Simulation summary

ZrIrSb (F-43m) was studied in r2SCAN, where its shear modulus G equals 77 GPa and its E equals 199 GPa. Sr2PtZn3 (Fmmm) was studied in r2SCAN, where its shear modulus G equals 18 GPa and its E equals 48 GPa. CuCd2InS4 (Pmn2_1) was studied in r2SCAN, where its shear modulus G equals 21 GPa and its E equals 57 GPa. Within r2SCAN+rVV10, Cd8Zn23MnTe32 (P-42m) is found to have a shear modulus G of 21 GPa and an E of 54 GPa. Within r2SCAN, Cs2SnF6 (P-3m1) is found to have a shear modulus G of 12 GPa and an E of 31 GPa. HgInPSe (R3m) was studied in r2SCAN+rVV10, where its shear modulus G equals 23 GPa and its E equals 61 GPa. Within r2SCAN+rVV10, Zr2Ag (I4/mmm) is found to have a shear modulus G of 43 GPa and an E of 114 GPa. InSbS3 (Pnma) was studied in r2SCAN+rVV10, where its shear modulus G equals 19 GPa and its E equals 49 GPa. AgSb3 (R-3m) was studied in r2SCAN+rVV10, where its shear modulus G equals 26 GPa and its E equals 70 GPa. Within r2SCAN, Ca4RhZr3V8O32 (I-42m) is found to have a shear modulus G of 53 GPa and an E of 141 GPa. Sr3Au4Al4 (I-43m) was studied in r2SCAN, where its shear modulus G equals 17 GPa and its E equals 47 GPa. Mg8RuIr7F48 (R-3) was studied in r2SCAN, where its shear modulus G equals 29 GPa and its E equals 66 GPa. Within r2SCAN, PdAg2 (C2/m) is found to have a shear modulus G of 40 GPa and an E of 108 GPa. Within r2SCAN, Sc3Mg3Pd2 (P4/mmm) is found to have a shear modulus G of 38 GPa and an E of 96 GPa. Within r2SCAN, Hf2GeP (P6_3/mmc) is found to have a shear modulus G of 74 GPa and an E of 188 GPa. Y2Fe14Ga3C2 (C2/m) was studied in r2SCAN, where its shear modulus G equals 70 GPa and its E equals 178 GPa.